Calculated properties

[Meep, on r2SCAN] trigonal SrGe3Si4 (P-3m1): wire grid polarizer contrast ratio at 365 nm = 53.6 dB, wire-grid transmission for the passed polarisation at 365 nm = 55 %
[Meep, on r2SCAN with the gap of HSE06] half-Heusler HfCoBi (F-43m): wire grid polarizer contrast ratio at 365 nm = 51.5 dB, wire-grid transmission for the passed polarisation at 365 nm = 56 %